crystal  space group  case  method  remark  result
TiGaAl(001) surface  I41/amd  6.0 Å thick film  DFT (r2SCAN)  -  mean nearest-neighbor separation 2.715 Å; distance between the top and bottom atomic planes of the slab 4.283 Å; shortest interatomic distance 2.671 Å
Ge5SSe3Te  R3m  (11-20) surface, 4.0 Å film  hybrid DFT (HSE06)  -  mean nearest-neighbor separation 2.531 Å; distance between the top and bottom atomic planes of the slab 2.120 Å; shortest interatomic distance 2.361 Å
Mg2ZnTe3  Cc  (010) surface, 6.7 Å film  hybrid DFT (HSE06)  -  mean nearest-neighbor separation 2.655 Å; distance between the top and bottom atomic planes of the slab 4.860 Å; shortest interatomic distance 2.588 Å
RuRh2NiAl4(110) surface  P4mm  10.5 Å thick film  DFT (r2SCAN)  -  mean nearest-neighbor separation 2.501 Å; distance between the top and bottom atomic planes of the slab 8.485 Å; shortest interatomic distance 2.388 Å
SnSe  P21/m  two-dimensional crystal, 4L  r²SCAN+rVV10  -  mean nearest-neighbor separation 2.742 Å; distance between the outermost atomic planes 20.34 Å; mean spacing of neighbouring layers 5.794 Å
AsSeCl  P3m1  two-dimensional crystal, 3L  r²SCAN+D3(BJ)  -  mean nearest-neighbor separation 2.621 Å; distance between the outermost atomic planes 15.36 Å; mean spacing of neighbouring layers 6.135 Å
TiNb2Mo3(010) surface  Cmm2  4.5 Å thick film  DFT (r2SCAN)  -  mean nearest-neighbor separation 2.566 Å; distance between the top and bottom atomic planes of the slab 2.395 Å; shortest interatomic distance 2.403 Å
CsRb2LaF6(010) surface  C2/m  14.0 Å thick film  hybrid DFT (HSE06)  -  mean nearest-neighbor separation 2.463 Å; distance between the top and bottom atomic planes of the slab 12.73 Å; shortest interatomic distance 2.245 Å
Nb2Te3  P21/m  (010) surface, 3.6 Å film  DFT (r2SCAN)  -  mean nearest-neighbor separation 2.721 Å; distance between the top and bottom atomic planes of the slab 3.642 Å; shortest interatomic distance 2.683 Å
Zr4NiGa(101) surface  P4/mcc  4.1 Å thick film  DFT (r2SCAN)  -  mean nearest-neighbor separation 2.625 Å; distance between the top and bottom atomic planes of the slab 2.516 Å; shortest interatomic distance 2.382 Å
Ca2GaSi(010) surface  Amm2  13.2 Å thick film  DFT (r2SCAN)  -  mean nearest-neighbor separation 2.785 Å; distance between the top and bottom atomic planes of the slab 11.12 Å; shortest interatomic distance 2.428 Å
Y3AuAl3Ge2  P-62m  (10-10) surface, 6.0 Å film  DFT (r2SCAN)  -  mean nearest-neighbor separation 2.768 Å; distance between the top and bottom atomic planes of the slab 4.956 Å; shortest interatomic distance 2.670 Å
FeSb2(001) surface  Pnnm  6.2 Å thick film  DFT (PBEsol)  doubtful  mean nearest-neighbor separation 2.439 Å; distance between the top and bottom atomic planes of the slab 4.517 Å; shortest interatomic distance 2.417 Å
Ca2RhF8(001) surface  C2/m  8.5 Å thick film  hybrid DFT (HSE06)  -  mean nearest-neighbor separation 1.984 Å; distance between the top and bottom atomic planes of the slab 6.944 Å; shortest interatomic distance 1.858 Å
Hf4NiSi  P4/mcc  (101) surface, 4.0 Å film  DFT (r2SCAN)  -  mean nearest-neighbor separation 2.604 Å; distance between the top and bottom atomic planes of the slab 2.744 Å; shortest interatomic distance 2.394 Å
scheelite-type BaMoO4(001) surface  -  12.6 Å thick film  hybrid DFT (HSE06)  -  mean nearest-neighbor separation 1.921 Å; distance between the top and bottom atomic planes of the slab 11.38 Å; shortest interatomic distance 1.739 Å
WRu2(001) surface  I41/amd  17.6 Å thick film  DFT (r2SCAN)  -  mean nearest-neighbor separation 2.652 Å; distance between the top and bottom atomic planes of the slab 15.67 Å; shortest interatomic distance 2.583 Å
SrGa2Si2(11-20) surface  P-3m1  4.2 Å thick film  DFT (r2SCAN)  -  mean nearest-neighbor separation 2.586 Å; distance between the top and bottom atomic planes of the slab 2.406 Å; shortest interatomic distance 2.440 Å
HfTa2Mn3(110) surface  P4/mmm  8.6 Å thick film  DFT (r2SCAN)  -  mean nearest-neighbor separation 2.623 Å; distance between the top and bottom atomic planes of the slab 6.866 Å; shortest interatomic distance 2.582 Å
WSnS4  Cm  two-dimensional crystal, 3L  r²SCAN+rVV10  -  mean nearest-neighbor separation 2.440 Å; distance between the outermost atomic planes 15.13 Å; mean spacing of neighbouring layers 5.986 Å
Fe2Co4CGe2  I4/mmm  (101) surface, 4.1 Å film  DFT (PBEsol)  -  mean nearest-neighbor separation 1.994 Å; distance between the top and bottom atomic planes of the slab 2.758 Å; shortest interatomic distance 1.855 Å
Y4ZnGa3(010) surface  Imm2  10.7 Å thick film  DFT (r2SCAN)  -  mean nearest-neighbor separation 2.803 Å; distance between the top and bottom atomic planes of the slab 8.520 Å; shortest interatomic distance 2.592 Å
MgInSnBi  -  (110) film, about 7 Å thick (on the ordered crystal's own axes), with Tl for the outermost In  DFT (PBEsol)  -  mean nearest-neighbor separation 3.134 Å; distance between the outermost atomic planes 5.136 Å; distance from a substituted site to the nearest host atom in the film 3.350 Å
YZrGe  -  film with its surfaces parallel to the (100) planes, ca. 8 Å thick, in the ordered crystal's own setting, outermost Y sites occupied by Dy  DFT (PBEsol)  -  mean nearest-neighbor separation 2.844 Å; distance between the outermost atomic planes 6.248 Å; distance from a substituted site to the nearest host atom in the film 2.924 Å